Computed values

r²SCAN+rVV10 run on bare Ru(0001), tetrakis(dimethylamido)hafnium adsorbed on a full inhibitor layer of trichloro(propyl)silane (bound by Si(nPr)Cl3 → SiC3H7Cl* + 2 Cl*; 1.3 per nm²), 1.57 nm² cell (remark: the inhibitors move aside, over an unknown barrier) finished: shortest adsorbate–surface N–Ru distance (N of the adsorbate, Ru of the surface) = 2.30 Å, Hf height of the precursor above the pristine layer's top heavy atom = -1.9 Å, net Bader charge of the adsorbed molecule = 0.23 e